Calculated properties

At the PBEsol+SOC level, NaMgAs (space group P4/nmm) (-1.5% uniaxial strain along [100], other dimensions held) shows a computed minimum direct band gap of 0.938 eV.
According to DFT (r2SCAN), Cu2Ca3O4Cl2 (space group I4/mmm) ([001] axis strained by +2.4%, remaining dimensions unchanged) has a mean nearest-neighbour (NN) spacing of 2.236 Å, a minimum distance from Ca to its nearest neighbors of 2.466 Å and a longest Ca bond length in the first coordination shell of 2.497 Å.